Simulation summary

Compound, Case, Method, Remark, "In 3d chemical shift in binding energy, referenced to the average of all In sites in the defect-free film [eV]"
amorphous InGaO_x (In/Ga = 3/1), "In atom (with a share of the trapped electrons; neighbours O at 2.03, 2.15, 2.21, 2.34 and 2.48 Å; nearest metal In at 2.91 Å; 2.78 Å from the defect) at interstitial H (charge -1; as a hydroxyl; nearest metals In at 2.4 Å, In at 2.6 Å, In at 2.8 Å, In at 2.8 Å and In at 3.5 Å)", HSE06 ΔSCF on r2SCAN geometries, "not checked against measurements; a learned potential made the glass; it may ionize in a larger cell; metals trap two of the electrons, and in HSE06 such forms are almost never as stable as charge +1; includes a lasting rearrangement of the glass; without the cell's charged background, about 0.2 eV higher per unit of positive charge", -0.32
amorphous 1:3:2 indium-gallium-zinc oxide, "In atom (with a share of the trapped electrons; neighbours O at 2.15, 2.26, 2.30, 2.37 and 2.62 Å; nearest metal In at 2.90 Å; 2.84 Å from the defect) at interstitial H (charge -1; as a hydroxyl; nearest metals Zn at 2.6 Å, Zn at 2.7 Å, Ga at 2.7 Å, In at 2.8 Å and Ga at 2.9 Å)", LAK ΔSCF on r2SCAN geometries, "not checked against measurements; a learned potential made the glass; metals trap two of the electrons, and in HSE06 such forms are almost never as stable as charge +1; without the cell's charged background, about 0.2 eV higher per unit of positive charge", 0.13
amorphous InGaO_x (In/Ga = 2/1), "In atom (with a share of the trapped electrons; neighbours O at 2.07, 2.12 and 2.21 Å; nearest metal Ga at 2.58 Å; 1.93 Å from the defect) at an O vacancy holding one H (charge -1; as H on metal; the missing O was bonded to 2 In and 2 Ga; nearest metals In at 1.9 Å, Ga at 1.9 Å, Ga at 2.1 Å, In at 2.6 Å and Ga at 3.5 Å)", HSE06 ΔSCF on r2SCAN geometries, "not checked against measurements; a learned potential made the glass; metals trap two of the electrons, and in HSE06 such forms are almost never as stable as charge +1; without the cell's charged background, about 0.2 eV higher per unit of positive charge", -0.37
amorphous InZnO_x (In/Zn = 2/1), "In atom (neighbours O at 2.10, 2.10 and 2.12 Å; H at 1.87 and 1.89 Å; nearest metal In at 3.15 Å; 1.7 Å from the defect) at an O vacancy holding two H (charge 0; as two H on metals; the missing O was bonded to 4 In; nearest metals In at 1.7 Å, In at 2.4 Å, In at 2.4 Å, In at 2.8 Å and Zn at 3.7 Å)", HSE06 ΔSCF on r2SCAN geometries, not checked against measurements; a learned potential made the glass; includes a lasting rearrangement of the glass, 0.27